Formula & Symmetry & Theory & Modulus of rigidity (Hill average) [GPa] & Aggregate Young's modulus Y (VRH) [GPa] & Largest normal-mode wavenumber at the simulation cell's Brillouin-zone center [cm-1] & ΔH$_{mix}$ relative to Ti$_{4}$CoAg$_{3}$ (P4/mmm) and Zr$_{4}$CoAg$_{3}$ (P4/mmm) [meV/atom] & Poisson's ratio (Voigt–Reuss–Hill average) & Aggregate compressional wave velocity V$_{P}$ [km s⁻¹] \\
\hline
ordered Zr$_{1.5}$Ti$_{2.5}$CoAg$_{3}$ & I4mm, No. 107 & MACE-MPA-0 (machine-learned potential) & 29.67 & 81.61 & 262.0 & -7.562 & 0.375 & 4.407 \\